First-principles data

* ZrVS₄ [C2/m]: r²SCAN+rVV10 computed whole band gap of the insulating spin 0.62 eV
* NaSbF₄ (sodium tetrafluoroantimonate) [P2₁/c]: r²SCAN+rVV10 energy above hull 0.0 meV/atom, cohesive energy 3.96 eV/atom, density 4.17 g/cm³, formation energy with spin-orbit coupling -2.710 eV/atom; vs expt.: density = 3.83 g/cm³